Calculated properties

We ran r2SCAN on HSE06 geometries on the Va_N-O_N associate in β-Si₃N₄ (charge +1, spin 1/2, on the N site with 3 Si at a mean 1.73 Å and the N site with 3 Si at a mean 1.74 Å, about Cs symmetry, nucleus: N with 3 Si at 1.71 to 1.73 Å, 2.79 Å from the atom with the most spin) (remark: this charge is never the stable one; in a test radical the isotropic part was over 25% off the all-electron value) and found that its isotropic ¹⁴N hfcc is 30.3 MHz and its dipolar hyperfine coupling T of ¹⁴N (A∥ = A_iso + 2T) is 7.10 MHz.